Computed values

* Bi2Sb2SeS2Te3, ultrathin sheet: HSE06 (remark: doubtful: it includes the strain energy of another functional's geometry) E_mix (reference: Bi2Sb2Se3Te3 and Bi2Sb2S3Te3 sheets of the same type) -2.960 meV atom⁻¹
* Bi2Sb2Se2STe3, ultrathin sheet: RPBE+D3 E_mix (reference: Bi2Sb2Se3Te3 and Bi2Sb2S3Te3 sheets of the same type) -1.123 meV atom⁻¹